Simulation summary

Crystal & Space group & Method & Result \\
\hline
hexagonal Sn$_{3}$Au$_{2}$Sc$_{3}$ & #189 & r²SCAN & quadrupole coupling size (Au) 106 MHz; highest NQR line (Au) 53.0 MHz \\
monoclinic Au$_{2}$Pd$_{3}$Zr$_{2}$ & #12 & r²SCAN & quadrupole coupling size (Au) 74.3 MHz; highest NQR line (Au) 42.2 MHz \\
Ca2LaPd & Cmcm & r²SCAN & quadrupole coupling size (La) 6.04 MHz; highest NQR line (La) 1.29 MHz; field gradient Vzz (Pd) -13.1 ×10²¹ V/m²; field gradient's asymmetry (Pd) 0.47; quadrupole coupling size (Pd) 209 MHz; highest NQR line (Pd) 60.2 MHz \\
orthorhombic AuCoPa & #63 & r²SCAN & quadrupole coupling size (Au) 270 MHz; highest NQR line (Au) 135 MHz \\